Calculated properties

When the initial uptake of tetrakis(dimethylamido)titanium with no inhibitor on bare W(110) versus amorphous SiO2 with 4.1 OH per nm² (precursor at 10 Pa) is calculated with transition-state theory on rev-vdW-DF2//r²SCAN+rVV10 (no better than guessing on published processes) (remark: this method missed its lab check on sticking probabilities; first steps on ideal surfaces, not a film's selectivity; one patch of a glass that a learned potential made; the slab has a lower form; this approach missed its lab check on selectivity; uptake on SiO2 may be too high; uptake on W(110) may be too high), the log10 of the uptake rate ratio of W(110) to SiO2 at 150 °C is 0.0, the log10 of the uptake rate ratio of W(110) to SiO2 at 250 °C is 0.4 and the log10 of the uptake rate ratio of W(110) to SiO2 at 350 °C is 1.8.